| Crystal | Space group | Theory | Remark | Enthalpy of mixing ΔH_mix from the Pc end members Li2AlGaTe4 and Li2AlGaSe4 [meV atom⁻¹] |
|---|---|---|---|---|
| Li4Al2Ga2Te5Se3 | P1 | MS1 | doubtful: it includes the strain energy of another functional's geometry | 8.222 |